Within r²SCAN, Mg-substituted InAlP2 (P-4m2, 3.12% of In atoms replaced, dopant density 3.4×10²⁰ cm⁻³) (neutral dopants arranged periodically in an ordered alloy, fixed undoped r2SCAN cell, without spin-orbit interaction) (remark: the same calculation in HSE06 missed its lab check) is found to have a m*_opt (holes) of 0.611 m_0 and a Drude plasma frequency of 0.876 eV. Within HISS, a threefold-coordinated Ga atom with one dangling bond and three N neighbours, near the interface between Al2O3 and Al0.25Ga0.75N(0001) (0.9 Å into the Al0.25Ga0.75N from interface 1, the Ga face, (0001), of Al0.25Ga0.75N against Al2O3, total charge 0, reaction: among the atoms of Ga-F + H2O, a step that breaks Ga-F, O-Al, Al-F and O-H and forms O-H, Al-O and Al-F) (remark: one path at one site in one model; the reactants have a lower arrangement; not checked against measurements) is found to have a total-energy change from initial to final state of -0.31 eV. Within a collision-limit estimate on PBE0-D3(BJ), the gas-phase reaction Ir(C5Me5)(cod) → Ir(cod) + C5Me5 (cod: 1,5-cyclooctadiene) (remark: not checked against measurements) is found to have a log10 of an upper bound on the high-pressure rate constant in s⁻¹ at 200 °C of -30.4, a log10 of an upper bound on the high-pressure rate constant in s⁻¹ at 300 °C of -21.4 and a log10 of an upper bound on the high-pressure rate constant in s⁻¹ at 400 °C of -15.2. the [WCl2(OH)3(H2O)]⁻ anion in water (octahedral triplet, two unpaired electrons) was studied in ωB97M-V/SMD//B3LYP-D4 with no outer waters, where its W–Cl Wiberg bond index (min) equals 0.52, its largest WBI among the W–Cl bonds equals 0.55, its minimum W–OH Wiberg bond order equals 0.72, its largest Wiberg index between tungsten and any coordinated OH⁻ equals 0.84 and its W–OH₂ bond order (Wiberg) equals 0.25. Within r²SCAN ΔSCF, N on O's site next to Ti on In's site in bixbyite In2O3 (space group Ia-3) (charge 0, on the In site with 6 O at 2.13 to 2.23 Å, atom: In with 5 O at 2.14 to 2.24 Å and 1 N at 2.24 Å, 2.2 Å from the defect) (remark: such values missed their lab check, which had only other elements) is found to have an In 3d core-level shift relative to the same site in the perfect crystal of -0.23 eV, an In 3d binding energy minus its site-averaged value in the defect-free lattice of -0.21 eV, an initial-state term of ΔE_B(In 3d) (defective minus perfect crystal, same site) of -0.12 eV and a final-state relaxation contribution to the In 3d BE shift from the perfect-lattice value at the same site of -0.11 eV. Within binary-encounter-Bethe (BEB) theory on G0W0 levels//ωB97X-D3(BJ), gaseous Ga(CF3)2 (name: bis(trifluoromethyl)gallium) (remark: not checked against measurements) is found to have an electron-impact total ionization cross section (TICS) at 10 eV of 0.0487 Å², an electron-impact total ionization cross section (TICS) at 12 eV of 0.225 Å², an electron-impact total ionization cross section (TICS) at 15 eV of 0.619 Å², an electron-impact total ionization cross section (TICS) at 20 eV of 2.19 Å², an electron-impact total ionization cross section (TICS) at 30 eV of 5.99 Å² and an electron-impact total ionization cross section (TICS) at 50 eV of 10.3 Å². Within r²SCAN, beryllium diffusion by exchange with a vacancy in trinickel silicide (Ni3Si) (space group Pm-3m, cubic) (on the Ni sublattice, in a pair with one Ni vacancy) (remark: not checked against measurements; an upper bound; activation energies built on it missed their lab check) is found to have a migration energy for three-dimensional diffusion of 1.11 eV and an E_saddle,max (solute hops) − E_min (solute–vacancy pair) of 0.91 eV. Within PBEsol, randomly located oxygen interstitial defects (O_i) in trinickel aluminide (Ni3Al) (space group Pm-3m, cubic) (c = 2.9/100 per lattice site, FM starting guess) (remark: any ferromagnetism of this host is weak, and may not be real) is found to have an electronic density of states at the Fermi energy, N(E_F) of 0.96 states/(eV atom). Within HSE06-D3(BJ)//r²SCAN+rVV10, the etch step F2(g) → F (on a further Ge) + F (on the site's own Ge), with none of the surface's bonds parted, though Ge-Ge is stretched to 3.0 Å (the first reaction of F2 near the Ge-Ge back bond of (*Ge)2(*GeH)GeH) on Ge(100)-(2×1), with one H on each dimer atom (1.28 nm² cell) (remark: not checked against measurements; its electronic state is in doubt) is found to have a ΔE_rxn from isolated reactants to product of -3.68 eV. Within r²SCAN, an O atom (bonded to 2 In and 1 Ga; 2.43 Å from the defect) at an O vacancy holding two H (charge 0; as two H on metals; the missing O was bonded to 3 In and 1 Ga; nearest metals In at 2.1 Å, Ga at 2.2 Å, In at 2.4 Å, In at 2.4 Å and Ga at 3.7 Å) in amorphous In-Ga-Zn oxide (In:Ga:Zn = 3:2:1) (remark: not checked against measurements; a learned potential made the glass; with the core hole its sign may differ) is found to have an initial-state chemical shift of the O 1s binding energy from its mean in the defect-free film of -0.47 eV and an initial-state oxygen 1s core-electron binding energy minus that of the same atom without the defect of -0.16 eV. Within LAK with a full core hole on r²SCAN geometries, an O atom (neighbours Ga at 1.87 Å (which has 4 O), Ga at 1.88 Å (4 O), Ga at 1.90 Å (4 O)) in amorphous In-Ga oxide (In:Ga = 1:5) (defect-free, quenched sample 3, rearranged to a lower form, 1 eV broadening, energy scale calibrated to ZnO's measured peak) (remark: such values missed their lab check; a learned potential made the glass) is found to have an oxygen K-edge XAS onset (0.25 Mb cross-section threshold) of 533.05 eV, a centre of gravity of the oxygen K-edge X-ray absorption spectrum over 528–548 eV of 538.65 eV, a photon energy of the 1st of 3 absorption maxima at the oxygen K edge of 534.6 eV, an O K-edge absorption peak energy (2nd of 3 peaks) of 536.3 eV and an oxygen K-edge NEXAFS peak position (3rd peak out of 3) of 538.2 eV. A PKA on the Te sublattice of antimony telluride (Sb2Te3) (tetradymite structure, 6 bonded Sb neighbours, 140-atom simulation cell, 0 K, lattice from r2SCAN+rVV10, PKA velocity along [0.09 0.91 -1 -0.23], misaligned 41° from the nearest bond direction, straight-line closest approach 0.9 Å to the Te atom 4.3 Å downstream, single MD trajectory after a 17.2 eV recoil) was studied in r²SCAN molecular dynamics, where its PKA kinetic energy at t = 7.4 fs equals 16.90 eV, its PKA kinetic energy at t = 11.87 fs equals 16.39 eV, its PKA kinetic energy at t = 16.41 fs equals 15.57 eV, its PKA kinetic energy at t = 23.5 fs equals 13.65 eV, its PKA kinetic energy at t = 36.8 fs equals 9.29 eV and its PKA kinetic energy at t = 53.2 fs equals 6.00 eV. Within r²SCAN, a regular Al-O bond near the interface of amorphous Al2O3 on amorphous Si3N4 (1.1 Å into the amorphous Al2O3 from interface 1, total charge 0, reaction: Al-O + H2 → Al-H + H-O) (remark: one path at one site in one model; not checked against measurements) is found to have a forward reaction barrier of 1.54 eV, a barrier height for the reverse reaction of 0.47 eV and a total-energy change from initial to final state of 1.08 eV. Within r²SCAN+rVV10, the ligand transfer F* + Ga(NMe2)3 → NMe2* + GaF(NMe2)2, which hands NMe2 to a top Al atom (originally bonded to 6 F) on α-AlF3(01-12) at its sixfold-coordinated site (1.92 nm² surface cell) (remark: not checked against measurements) is found to have an E_ads before reaction (negative = bound) of -3.50 eV, a net reaction energy including product desorption, relative to the separated reactants of 0.55 eV, a ΔE_rxn (separated reactants → adsorbed products, before desorption) of -2.36 eV, an E_des of the gaseous product of 2.90 eV and a net reaction energy including product desorption, relative to the separated reactants, for the lowest-energy surface form found of 0.37 eV. Within ωB97M-V//r²SCAN+rVV10, RuCp2 adsorbed on GaN(10-10), with one NH2 on each top Ga and one H on each top N (adsorbed without dissociation, 1.01/nm²) (remark: not checked against measurements) is found to have a binding energy to the surface (negative if bound) of -0.69 eV. a free-standing Hf0.5Zr0.5O2 slab (parent phase: polar orthorhombic Pca21, orientation: (101), cation layers: 12) (polar axis along c, alternating Hf and Zr planes, 1 OH⁻ adsorbed on the positive surface and 1 H⁺ on the negative surface per 37 Å² cell) was studied in PBEsol on r²SCAN+rVV10 geometries (remark: not checked against measurements; the bare film is only metastable), where its energy of reaction of the pristine film with H2O, per charge pair formed on its faces (negative if exothermic) equals -3.454 eV. Within r²SCAN, an O atom (bonded to 2 In and 1 Ga; 2.58 Å from the defect) at interstitial H (charge +1; as a hydroxyl; nearest metals In at 2.6 Å, Ga at 2.6 Å, In at 2.7 Å, In at 2.8 Å and In at 3.5 Å) in amorphous oxide of In and Ga in the atomic ratio 2:1 (remark: not checked against measurements; a learned potential made the glass; without the cell's charged background, about 0.2 eV higher per unit of positive charge; with the core hole its sign may differ) is found to have an initial-state chemical shift of the O 1s binding energy from its mean in the defect-free film of -0.02 eV and an initial-state oxygen 1s core-electron binding energy minus that of the same atom without the defect of 0.09 eV. O-deficient site (V_O) with added N close to the a-HfO2/a-In3GaZn2O8 interface (0.5 Å deep in a-In3GaZn2O8, measured from interface 1) was studied in r²SCAN (remark: one site in one model; shallow levels aren't counted; the passivant doesn't stay bonded at the defect; includes a wider rearrangement of the stack; a more oxidized form may be more stable), where its stable charge state q at E_F = E_V (amorphous In3GaZn2O8) equals 5 e. an N dangling bond plus added H (two Si back-bonds) near the Si3N4/Al0.25Ga0.75N polar-face interfaces (5.3 Å inside a-Si3N4, from interface 1, the metal face (0001) of Al0.25Ga0.75N against Si3N4) was studied in r²SCAN (remark: one site in one model; this method missed its lab check), where its N–H bond length in charge state 0 equals 1.024 Å, its harmonic N–H stretching wavenumber in charge state 0 equals 3308 cm⁻¹, its N-H stretching-mode wavenumber including anharmonicity, charge state 0 equals 3098 cm⁻¹, its harmonic N-D stretch wavenumber at charge state 0 equals 2417 cm⁻¹ and its anharmonic N-D stretching frequency, charge state 0 equals 2306 cm⁻¹. the gas-phase reaction Mg(OAc)2 → Mg(OAc) + OAc was studied in a collision-limit estimate on ωB97M(2)//PBE0-D3(BJ) (remark: not checked against measurements), where its log10 of an upper bound on the high-pressure rate constant in s⁻¹ at 200 °C equals -39.0, its log10 of an upper bound on the high-pressure rate constant in s⁻¹ at 300 °C equals -28.8 and its log10 of an upper bound on the high-pressure rate constant in s⁻¹ at 400 °C equals -21.6. Within r²SCAN+rVV10, the etch step (*Si)(*SiH)2Si• + CH3Cl(g) → (*Si)(*SiH)2SiCl + CH3(g) (the dangling bond taking Cl from CH3Cl) on H-terminated Si(110) (one H per surface Si atom) (1.25 nm² surface cell) is found to have a zero-point energy term ΔZPE in the reaction barrier from the adsorbed state of -0.06 eV, a vibrational zero-point correction to the saddle-point energy relative to the infinitely separated reactants of -0.05 eV, a ZPE(adsorbed reactant state) − ZPE(separated reactants) of 0.01 eV and a ZPE correction to the reaction energy (separated reactants → separated products) of -0.17 eV. Within r²SCAN ΔSCF on r²SCAN+rVV10 geometries, a Cl atom (bonded to Si of the surface) of reacted SiH2Cl2 (split into ClH2Si (on C and Si) and Cl (on Si)) on clean 4H-SiC(11-20) surface (areal coverage of 0.93 per square nanometer) (remark: not checked against measurements; other products may be lower) is found to have a Cl 2p3/2 XPS chemical shift referenced to the Cl atom bonded to Si in the free SiH2Cl2 molecule of -2.19 eV, an initial-state contribution to the Cl 2p3/2 core-level shift relative to Cl bonded to Si in gas-phase SiH2Cl2 of -0.25 eV and a final-state component ΔE_final of the Cl 2p3/2 shift from Cl bonded to Si in SiH2Cl2 gas of -1.94 eV. Within PBEsol on r²SCAN geometries, Si on Al's site (2.2 Å into the amorphous Al2O3 from the electrode's outer plane; nearest its centre are Si at 0.0 Å, O at 1.7 Å and O at 1.8 Å) in a stack of TiN(001)/amorphous Al2O3/TiN(001) with an excess of 5.2 O atoms nm⁻² (remark: atoms' shifts narrowly missed their lab check; one small model of the interface; the stack has a lower, rebuilt form) is found to have an O 1s ΔBE due to the defect (initial state, single atom, r = 1.7 Å from the defect centre) of 0.60 eV, a mean initial-state O 1s core-level shift (CLS) in binding energy due to the defect for 4 atoms at 1.8 Å from its centre of 0.25 eV, a N 1s ΔBE due to the defect (initial state, single atom, r = 2.3 Å from the defect centre) of 0.06 eV, an Al 2p ΔBE due to the defect (initial state, single atom, r = 2.7 Å from the defect centre) of 0.26 eV, an Al 2p ΔBE due to the defect (initial state, single atom, r = 2.9 Å from the defect centre) of 0.15 eV and an Al 2p ΔBE due to the defect (initial state, single atom, r = 3.0 Å from the defect centre) of 0.22 eV. Within HSE06 on r²SCAN geometries, an O atom (bonded to 2 Ga and 1 Zn; 3.38 Å from the defect) at interstitial H (charge -1; as H on metal; nearest metals Ga at 1.7 Å, In at 2.1 Å, Zn at 3.5 Å, Ga at 3.6 Å and Ga at 3.8 Å) in amorphous In-Ga-Zn oxide (In:Ga:Zn = 1:2:1) (remark: such values missed their lab check; a learned potential made the glass; usually not the lowest form at this charge; includes a lasting rearrangement of the glass) is found to have an oxygen-17 quadrupolar coupling C_Q of 6.23 MHz.